Within strained cells' stresses (r2SCAN), Be3As2 (space group P42/nmc) (temperature: 900, bands: hse06, carriers: holes, doping: 19) is found to have an input longitudinal modulus for the AMSET calculation of 169 GPa. Cl5CuTe (space group C2) (temperature: 300, bands: hse06, carriers: electrons, doping: 19) was studied in strained cells' stresses (r2SCAN+U+rVV10), where its input longitudinal modulus for the AMSET calculation equals 32 GPa. Within strained cells' stresses (r2SCAN), Cd4In6Sb12Te (space group I-43m) (temperature: 300, bands: hse06, carriers: electrons, doping: 19) is found to have an input longitudinal modulus for the AMSET calculation of 60 GPa. Ag3Ge5P6 (space group I-43m) (temperature: 900, bands: hse06, carriers: holes, doping: 19) was studied in strained cells' stresses (r2SCAN+rVV10), where its input longitudinal modulus for the AMSET calculation equals 133 GPa. Within strained cells' stresses (r2SCAN+rVV10), BeCu2SnTe4 (space group I-4) is found to have an input longitudinal modulus for the AMSET calculation of 93 GPa. Within strained cells' stresses (r2SCAN), Au3Cu3Nb2Se8 (space group R3m) (temperature: 600, bands: hse06, carriers: holes, doping: 19) is found to have an input longitudinal modulus for the AMSET calculation of 61 GPa. Within strained cells' stresses (r2SCAN+rVV10), PdSSn (space group P2_13) (temperature: 600, bands: hse06, carriers: holes, doping: 19) is found to have an input longitudinal modulus for the AMSET calculation of 178 GPa. Within strained cells' stresses (r2SCAN), Rb2InAlSn4 (space group P21) (temperature: 900, bands: hse06, carriers: electrons, doping: 19) is found to have an input longitudinal modulus for the AMSET calculation of 69 GPa. Ba2BiCu (space group Fm-3m) (temperature: 300, bands: hse06, carriers: electrons, doping: 19) was studied in strained cells' stresses (r2SCAN+rVV10), where its input longitudinal modulus for the AMSET calculation equals 52 GPa. AsHgP (space group P4_12_12) (temperature: 600, bands: hse06, carriers: electrons, doping: 19) was studied in strained cells' stresses (r2SCAN), where its input longitudinal modulus for the AMSET calculation equals 92 GPa. alpha-P2Zn3 (temperature: 900, bands: hse06, carriers: holes, doping: 19) was studied in strained cells' stresses (r2SCAN), where its input longitudinal modulus for the AMSET calculation equals 126 GPa. Ru2GeSi (space group P21) (temperature: 600, bands: hse06, carriers: holes, doping: 19) was studied in strained cells' stresses (r2SCAN), where its input longitudinal modulus for the AMSET calculation equals 337 GPa. Within strained cells' stresses (r2SCAN), cubic BaO3Sn (space group Pm-3m) is found to have an input longitudinal modulus for the AMSET calculation of 296 GPa. Within strained cells' stresses (r2SCAN+rVV10), CdTe (space group P6_422) is found to have an input longitudinal modulus for the AMSET calculation of 73 GPa. orthorhombic Sr2Ge (space group Pnma) was studied in strained cells' stresses (r2SCAN), where its input longitudinal modulus for the AMSET calculation equals 54 GPa. GeKSb (space group R3m) (temperature: 300, bands: hse06, carriers: electrons, doping: 19) was studied in strained cells' stresses (r2SCAN+rVV10), where its input longitudinal modulus for the AMSET calculation equals 59 GPa. Within strained cells' stresses (r2SCAN), Lu2Mo4O15 (space group P2_1/c) is found to have an input longitudinal modulus for the AMSET calculation of 93 GPa. pyrite-type Se2Zn (temperature: 600, bands: hse06, carriers: electrons, doping: 19) was studied in strained cells' stresses (r2SCAN+rVV10), where its input longitudinal modulus for the AMSET calculation equals 115 GPa. Within strained cells' stresses (r2SCAN+rVV10), CsGe7P15 (space group R3m) (temperature: 900, bands: hse06, carriers: electrons, doping: 19) is found to have an input longitudinal modulus for the AMSET calculation of 94 GPa. LaSc3Te6 (space group C2/m) (temperature: 900, bands: hse06, carriers: electrons, doping: 19) was studied in strained cells' stresses (r2SCAN), where its input longitudinal modulus for the AMSET calculation equals 64 GPa. Au3CuSi2Te8Zn2 (space group P-4) was studied in strained cells' stresses (r2SCAN), where its input longitudinal modulus for the AMSET calculation equals 86 GPa. Within strained cells' stresses (r2SCAN+U), CsCuO (space group Cmcm) (temperature: 600, bands: hse06, carriers: holes, doping: 19) is found to have an input longitudinal modulus for the AMSET calculation of 33 GPa. Within strained cells' stresses (r2SCAN), BaLa2S5Zn (space group I4/mcm) is found to have an input longitudinal modulus for the AMSET calculation of 109 GPa. AsCdSb (space group I2_12_12_1) (temperature: 900, bands: hse06, carriers: holes, doping: 19) was studied in strained cells' stresses (r2SCAN), where its input longitudinal modulus for the AMSET calculation equals 63 GPa. BaCdMgSb2 (space group Pnma) (temperature: 600, bands: hse06, carriers: electrons, doping: 19) was studied in strained cells' stresses (r2SCAN), where its input longitudinal modulus for the AMSET calculation equals 64 GPa. InSSb (space group C2/m) was studied in strained cells' stresses (r2SCAN+rVV10), where its input longitudinal modulus for the AMSET calculation equals 35 GPa. Within strained cells' stresses (r2SCAN+rVV10), KLaSn3Te5 (space group R3m) (temperature: 600, bands: hse06, carriers: electrons, doping: 19) is found to have an input longitudinal modulus for the AMSET calculation of 60 GPa. Within strained cells' stresses (r2SCAN), chalcopyrite MgSb2Sn (temperature: 900, bands: hse06, carriers: electrons, doping: 19) is found to have an input longitudinal modulus for the AMSET calculation of 65 GPa. Within strained cells' stresses (r2SCAN), AgNaSb2 (space group P2_12_12_1) is found to have an input longitudinal modulus for the AMSET calculation of 65 GPa. Ag3CuSi2Te6 (space group P1) was studied in strained cells' stresses (r2SCAN+rVV10), where its input longitudinal modulus for the AMSET calculation equals 71 GPa. Within strained cells' stresses (r2SCAN+rVV10), Ba3SSn (space group Pnma) (temperature: 600, bands: hse06, carriers: holes, doping: 19) is found to have an input longitudinal modulus for the AMSET calculation of 49 GPa. Within strained cells' stresses (r2SCAN+rVV10), ZnSb2 (space group P41212) (temperature: 600, bands: hse06, carriers: electrons, doping: 19) is found to have an input longitudinal modulus for the AMSET calculation of 80 GPa.